Calculated properties

LAK on r2SCAN geometries gives an O atom (bonded to 2 In, 1 Ga and 1 Zn; 2.53 Å from the defect) at an O vacancy holding one H (charge +1; as H on metal; the missing O was bonded to 3 In and 1 Ga; nearest metals Ga at 1.9 Å, In at 2.2 Å, In at 2.3 Å, In at 2.7 Å and Zn at 3.0 Å) in amorphous phase of In-Ga-Zn-O with 3:1:2 cation stoichiometry (remark: such values missed their lab check; a learned potential made the glass) an electric quadrupole coupling constant C_Q of the O-17 nucleus of 4.09 MHz.

r2SCAN+rVV10 gives a single Ir adatom on graphene under 3% of biaxial tension (remark: this method missed its lab check on barriers) an Ed (hopping, easiest direction) of 0.058 eV.

r2SCAN+rVV10 gives one H2O molecule in amorphous La2Hf2O7 (at one cell's lowest site, centred 2.28 Å from the nearest atom of the undisturbed glass, closest contact H to O 1.76 Å) (remark: not checked against measurements; a learned potential made the glass; bonds of the glass change; for the intact gas, which may also react with the glass; the energy may include a settling of the glass; a lower site may be missing) an insertion energy (from the gas phase, negative when bound) of -1.02 eV and an E_sol(with ZPE) − E_sol(without ZPE) of 0.12 eV.

PBE0-D3(BJ)/SMD//B3LYP-D4 gives OH⁻ attack on a TaO(OH)₂-OTaO(OH)₂ cluster representing Ta₂O₅ with Ta–O bond rupture in aqueous medium (no further explicit waters, etchant at 1 mol/L, hydrolysis) (remark: this method missed its lab check; includes the metal's uptake of water; the metal may hold too few waters; with so few waters the separated reactants lie too high, so the etchant seems too reactive; forms with a further bridge, which can be much lower, were left out) a free energy of the pre-reaction complex with respect to the isolated reactants at 25 °C of -120.5 kJ mol⁻¹ and a Gibbs free energy change from the separated reactants to the product complex at 25 °C of -65.8 kJ mol⁻¹.

PBEsol on HSE06 geometries gives S on O's site next to a vacancy of Zn in wurtzite ZnO in P63mc (charge +1, spin 1/2, about C1 symmetry, nucleus: O with 4 Zn at 1.92 to 1.99 Å, 3.15 Å from the atom with the most spin) an isotropic part of the ¹⁷O hyperfine tensor of -5.62 MHz, a uniaxial hyperfine constant b of the oxygen-17 nucleus (A∥ = a + 2b) of -3.71 MHz, a nuclear quadrupole coupling constant of ¹⁷O of -0.35 MHz and a N↑ − N↓ in the atom's Voronoi cell of 0.022 electrons.

binary-encounter-Bethe (BEB) theory on G0W0 levels//ωB97X-D3(BJ) gives gaseous SiH3(OH) (name: silanol) (remark: not checked against measurements) a total EI cross section (12 eV) of 0.0157 Å², a total EI cross section (15 eV) of 0.580 Å², a total EI cross section (20 eV) of 1.96 Å², a total EI cross section (30 eV) of 4.04 Å², a total EI cross section (50 eV) of 5.72 Å² and a total EI cross section (70 eV) of 6.09 Å².

rev-vdW-DF2 gives HCOOH* + Cl* → HCOO* + HCl* on Ir(111) predosed to 7.8 Cl per nm² (simulation cell of 1.03 nm² in the surface plane) (remark: this method missed its lab check on clean surfaces' barriers; the search may have missed a lower arrangement of the layer) an activation barrier from reactants adsorbed at infinite separation of 0.67 eV and a reverse barrier height, Eb,rev, from products at infinite separation on the surface of 0.53 eV.

PBEsol (partly with r2SCAN force constants) + T-matrix and Boltzmann transport gives a Be_Ga center in ZnInGaO₄ (indium gallium zinc oxide) in R3m, #160 (ordered model, q = +1, n_def = 1×10²⁰ cm⁻³, without phonon-carrier scattering) (remark: the same calculation in r2SCAN missed its lab check on dopants that give free carriers; the defect's scattering is probably a little low; the real, disordered material conducts heat much less well) a mean defect scattering rate of 0.5 THz phonons of 0.033 ns⁻¹, a mean defect scattering rate of 1 THz phonons of 0.51 ns⁻¹, a mean defect scattering rate of 1.5 THz phonons of 3.8 ns⁻¹, a mean defect scattering rate of 2 THz phonons of 67 ns⁻¹, a mean defect scattering rate of 3 THz phonons of 91 ns⁻¹ and a mean defect scattering rate of 4 THz phonons of 67 ns⁻¹.

binary-encounter-Bethe (BEB) theory on G0W0 levels//ωB97X-D3(BJ) predicts that gaseous MoCp(OMe) (name: (cyclopentadienyl)(methoxo)molybdenum) (remark: not checked against measurements) has a total EI cross section (8 eV) of 0.808 Å², a total EI cross section (10 eV) of 2.08 Å², a total EI cross section (12 eV) of 3.74 Å², a total EI cross section (15 eV) of 6.55 Å², a total EI cross section (20 eV) of 11.6 Å² and a total EI cross section (30 eV) of 18.4 Å².

r2SCAN gives the S_As-V_Ga associate in CuAu-I ordered InGaAs₂ in P-4m2, #115 (In and Ga in alternate (001) planes (the real alloy is mostly random), charge -2, atom: Ga with 1 S at 2.35 Å and 3 As at 2.46 to 2.48 Å, 2.4 Å from the defect) a ground-state Bader charge of Ga of 0.79 e and a shift in the QTAIM atomic charge of Ga from its value in the defect-free crystal of 0.11 e.

r2SCAN gives the Cl_C-Oᵢ associate in 4H-silicon carbide in P6₃mc, #186 (4H polytype, charge -1, on the C site with 4 Si at 1.89 Å, atom: O with 3 Si at 1.69 to 1.95 Å, part of the defect) a ground-state Bader charge of O of -1.68 e.

ωB97M(2) with measured sublimation enthalpies predicts that the reaction Ni(acac)2(g) + 23/2 O2(g) → Ni(s) + 10 CO2(g) + 7 H2O(g) (acac: acetylacetonate) (remark: the same calculation in ωB97M-V missed its lab check) has a 298 K reaction enthalpy of -49.27 eV.

RPBE//r2SCAN+rVV10 gives the reaction Ga(CH3)3(g) + NH2* → NH(Ga(CH3)2)* + CH4(g) (exchange with a surface group; the two bonds swap partners) at a surface In atom on H-terminated InN(0001) apart from the reaction site (three-quarters of the surface atoms H-terminated, an adjacent In among them, A = 1.30 nm² per cell) (remark: not checked against measurements; other bonds change too; the surface rearranged as it relaxed) a reaction energy from separated reactants to separated products of -0.07 eV, an energy of reaction from isolated reactants to adsorbed products, before any product desorbs of -0.02 eV and a desorption energy of the gas-phase product of -0.06 eV.

r2SCAN gives an O atom (bonded to 2 In and 2 Zn at 1.95 to 2.21 Å) in a-In-Zn-O (cation ratio In:Zn = 1:3) (pristine, quenched model 5) (remark: such values missed their lab check; a learned potential made the glass) an electric quadrupole coupling constant C_Q of the O-17 nucleus of 2.32 MHz and an EFG asymmetry parameter η of 0.47.

PBEsol on HSE06 geometries gives the Cl_O-Ta_Zr associate in m-zirconia (charge +1, spin 1/2, on the O site with 3 Zr at a mean 2.09 Å, about C1 symmetry, nucleus: O with 2 Zr at 2.08 to 2.11 Å and 1 Ta at 2.10 Å, 2.1 Å from the atom with the most spin) an isotropic part of the ¹⁷O hyperfine tensor of 3.43 MHz, a uniaxial hyperfine constant b of the oxygen-17 nucleus (A∥ = a + 2b) of -3.69 MHz, a nuclear quadrupole coupling constant of ¹⁷O of -2.27 MHz and a N↑ − N↓ in the atom's Voronoi cell of 0.048 electrons.

LAK on r2SCAN geometries gives a Ga atom (bonded to 5 O; 3.95 Å from the defect) at an O vacancy with one H 2.2 Å away (charge -1; as H on metal; the missing O was bonded to 3 Ga; the metals nearest to the vacant site are Ga at 1.5 Å, Ga at 1.6 Å, Ga at 2.2 Å, In at 3.2 Å and Ga at 3.4 Å) in amorphous In-Ga oxide (In:Ga = 1:5) (remark: such values missed their lab check; a learned potential made the glass; metals trap two of the electrons, and in HSE06 such forms are almost never as stable as charge +1) a ⁷¹Ga quadrupole coupling C_Q (eQV_zz/h) of -20.5 MHz.

ωB97M-V/SMD//B3LYP-D4 predicts that the solution-phase reaction HF + GeF(OH)₂(GeH₃) → GeH₄ + GeF₂(OH)₂ (solvent: water) (in pure water, 1 M undissociated molecules, continuum solvation only) (remark: checked against only a few measurements; the continuum hydrates HF too weakly) has a ΔG at 25 °C of -14.1 kJ mol⁻¹ and an electronic reaction energy of -3.9 kJ mol⁻¹.

transition-state theory with Eckart tunneling on r2SCAN-D4//ωB97X-D3(BJ) gives the gas-phase protolysis ZrF4 + CH3CH(CH3)OH → Zr(CH3CH(CH3)O)F3 + HF (remark: the same calculation in ωB97M-V missed its lab check on rates; overstated, as the saddle lies below the reactants) a log10 of the high-pressure-limit rate constant (cm³ molecule⁻¹ s⁻¹) at 100 °C of -14.2, a log10 of the high-pressure-limit rate constant (cm³ molecule⁻¹ s⁻¹) at 200 °C of -13.8, a log10 of the high-pressure-limit rate constant (cm³ molecule⁻¹ s⁻¹) at 300 °C of -13.9 and a log10 of the high-pressure-limit rate constant (cm³ molecule⁻¹ s⁻¹) at 400 °C of -14.1.

DD-r2SCAN gives the Fᵢ-Oᵢ associate in Si (silicon) (μ_tot(q = 0) = 1 μB, μ_tot(q = -1) = 0 μB, q = 0 in a metastable atomic configuration) (remark: one charge is never the lowest (negative U)) an acceptor ionization energy (0/-1) of 0.27 eV and a (0/-1) acceptor level below the conduction band of 0.88 eV.

RPBE//r2SCAN+rVV10 predicts that the reaction O-H* + Sn(OMe)4 → O-Sn(OMe)3* + MeOH (first ligand exchange) on OH-covered bixbyite In₂O₃(111), bridging OH site density 3.4 per nm² (1.78 nm² slab cell) (remark: not checked against measurements) has an adsorption energy before reaction (negative if bound) of -0.49 eV, a reaction energy from separated reactants to separated products of 0.28 eV, an E_rxn at the most stable site found (separated products vs. separated reactants) of -0.27 eV, an energy of reaction from isolated reactants to adsorbed products, before any product desorbs of 0.12 eV and a desorption energy of the gas-phase product of 0.15 eV.

PBEsol on HSE06 geometries predicts that Rh on Ga's site in beta-Ga2O3 in C2/m (charge +1, spin 1/2, on the Ga site with 6 O at a mean 2.00 Å, about Cs symmetry, nucleus: Ga with 4 O at 1.82 to 1.88 Å, 3.36 Å from the atom with the most spin, mean of 2 alike) (remark: the sign means little, as η is near 1) has a ⁶⁹Ga quadrupole coupling constant of 21.3 MHz.

binary-encounter-Bethe (BEB) theory on G0W0 levels//ωB97X-D3(BJ) predicts that gaseous NHBr (name: bromohydridonitrogen) (remark: this method missed its lab check) has a maximum total ionisation cross section by electron impact of 6.33 Å².

CCSD(T)//ωB97X-D3(BJ) predicts that the gas-phase dissociative ionization e⁻ + PtMe3(NH2) → PtMe2(NH2) + CH3⁺ + 2 e⁻ (remark: not checked against measurements) has an Eth (thermochemical, 0 K) of 11.89 eV.

PBEsol ΔSCF on HSE06 geometries gives an O atom (bonded to 1 Si at 1.59 Å and 1 Hf at 1.98 Å with an angle of 144°; 4.5 Å from the defect's centre; 1.3 Å into the amorphous SiO2 from the interface) at an O vacancy (charge 0; 0.6 Å into the amorphous SiO2 from the interface) in a stack of m-phase HfO₂(001) on an amorphous SiO₂ layer (remark: atoms' shifts narrowly missed their lab check; one small model of the interface; includes this model's interface dipole) an O 1s XPS chemical shift from the mean line inside the monoclinic HfO₂ layer of the defect-free stack of -0.07 eV, an initial-state part of the O 1s XPS chemical shift, measured from the mean line position within the monoclinic HfO₂ with the defect absent of -0.90 eV and an O 1s final-state shift relative to the mean line of the defect-free monoclinic HfO₂ interior of 0.83 eV.